Simulation summary

Formula, Symmetry, Method, Result
BaNbF6, No. 166, HSE06 hybrid DFT, highest Nb on-site moment magnitude within atom-centered spheres 0.49 μB
Mn2O3F, C2, HSE06 hybrid DFT, highest Mn on-site moment magnitude within atom-centered spheres 3.35 μB
Tl2U3TaO12, No. 2, HSE06 hybrid DFT, highest U on-site moment magnitude within atom-centered spheres 0.87 μB
BiCrTaO6, Cmm2, HSE06 hybrid DFT, highest Cr on-site moment magnitude within atom-centered spheres 2.45 μB